Computed values

According to PBEsol, Mg diffusion along the Σ7 (321)[-111] symmetric tilt grain boundary in fcc Rh (remark: the same calculation in r2SCAN missed its lab check) has a segregation energy from the Rh lattice interior, most stable bulk site as reference (negative = stable segregation) of -0.21 eV.